First-principles data

| compound | space group | system | method | remark | result |
|---|---|---|---|---|---|
| (0001)-oriented β-Si3N4 with 6.0 NH2 and 6.0 NH surface species per nm² | - | band of the N-H stretch of hydrogen-bonded NH bonded to two Si (mixed with the antisymmetric C-H stretch of CH2 bonded to C and Si; the lower in wavenumber of 2 such; 2 modes per cell) at the reacting site after the step N-H* + Si(nPr)Cl3 → N-Si(nPr)Cl2* + HCl, cell area 1.5 nm² | rev-vdW-DF2 | the product may have lower forms | average length of the stretching bonds 1.053 angstrom |
| reaction Ir(C2H4)2(acac)* → Ir(C2H4)(acac)* + C2H4* on Ir(211) precovered with 4.4 Al per nm² | - | 1.82 nm² cell, acac: acetylacetonate | RPBE//rev-vdW-DF2 | DFT didn't follow the whole path | saddle-point energy with respect to the gaseous reactant -0.28 eV |
| gas-phase DEA channel BH2(CH=CH2) + e⁻ → C2H3⁻ + BH2 | - | - | r2SCAN-D4//ωB97X-D3(BJ) | not checked against measurements | 0 K thermochemical threshold energy 4.23 eV |
| vacuum-separated HfO2 (-101) slab containing 8 cation layers and constructed from the monoclinic structure (space group P21/c) | - | HCl adsorbed on both faces, 1 per 35 Å² on each | r2SCAN+rVV10 | not checked against measurements | mean cation Bader charge QB in cation layer 1 from the surface, averaged over the upper and lower faces 2.62 e; mean cation Bader charge QB in cation layer 2 from the surface, averaged over the upper and lower faces 2.65 e; mean cation Bader charge QB in cation layer 3 from the surface, averaged over the upper and lower faces 2.65 e; mean cation Bader charge QB in cation layer 4 from the surface, averaged over the upper and lower faces 2.65 e |
| low-density amorphous InGaZnO4 (5.24 g/cm³) | - | 10 O atoms (those within 4 Å of the defect) at an O vacancy (charge +2; the missing O was bonded to 1 In, 1 Ga and 1 Zn; nearest metals In at 2.3 Å, Zn at 2.4 Å, Ga at 2.8 Å, In at 3.1 Å and Ga at 3.4 Å) | r²SCAN | not checked against measurements; a learned potential made the glass; without the cell's charged background, about 0.2 eV higher per unit of positive charge | average initial-state O 1s core-level binding energy shift relative to the same atoms in the defect-free structure 0.46 eV |
| sphalerite-structure AlN:Y (41.7 at.% of cations) | - | fully relaxed Al28Y20N48 supercell, one special quasi-random structure | r2SCAN+rVV10 | - | V/N_cation 26.22 Å3 |
| bare (110) face of tungsten | - | HfCl4 adsorbed on a full inhibitor layer of tris(dimethylamino)(methyl)silane (bound by SiMe(NMe2)3 → SiC5H15N2* + C2H6N*; 1.3 per nm²), less one molecule per cell,, 1.48 nm² supercell | transition-state theory on rev-vdW-DF2//r2SCAN+rVV10 | not checked against measurements; with estimated vibrations | Arrhenius desorption activation energy of the intact molecule at 250 °C 2.80 eV; log10 of the molecular desorption rate constant in s⁻¹ at 150 °C -15.1; log10 of the molecular desorption rate constant in s⁻¹ at 250 °C -8.7; log10 of the molecular desorption rate constant in s⁻¹ at 350 °C -4.4 |
| nitrogen-on-oxygen substitutional defect in amorphous indium-gallium-zinc oxide (In:Ga:Zn molar ratio of 3:1:1) | - | Fermi level at the conduction band edge, reference states ½N2 and ½O2, oxygen site with original nearest neighbors Ga (2.00 Å) and In (2.19, 2.32, 2.34 Å) | HSE06 | a learned potential made the glass; not checked against measurements, and a related check on crystals missed; a single hole may be bound too weakly; one site in one model | formation energy in charge state 0 5.02 eV |
| Ta5Sb4 | I4/m | cell and coordinates from the r²SCAN meta-GGA | r2SCAN+SOC + Boltzmann transport with a constant mean free path | the same calculation in r2SCAN missed its lab check | apparent carrier concentration from the magnitude of the mean Hall coefficient at 295 K 1.61 ×10²² cm⁻³; Hall mobility at 295 K divided by the mean free path in nm 1.26 cm2/V·s |
| reaction Pt(CH3)(Cp)* → Pt(Cp)* + CH3* on Si-terminated PtSi(011) (axes b < a < c) | - | - | r2SCAN+rVV10//rev-vdW-DF2 | this method puts whole depositions too far uphill; the surface itself rearranges | reaction energy with each species adsorbed separately -1.39 eV |
| gas-phase dissociation Ge(allyl)Cl3 → Ge(allyl)Cl2 + Cl | - | - | PBE0-D3(BJ)//ωB97X-D3(BJ) | not checked against measurements | 0 K bond dissociation energy 3.89 eV |
| 4H-SiC | P63mc | Ge on C's site, on the 2b site with 4 Si neighbours at a mean 1.88 Å, in the growth that favours it most, with chemical potentials relative to the elements of 0 eV for Ge and -0.59 eV for C | r2SCAN with HSE06 band edges | not converged with the cell's size; not checked against measurements | ΔEf(q = +1) with the Fermi energy at the VBM 3.45 eV; ΔEf(q = 0) with the Fermi energy at the VBM 4.10 eV; ΔHf (EF = E_VBM + Eg/2) 4.10 eV |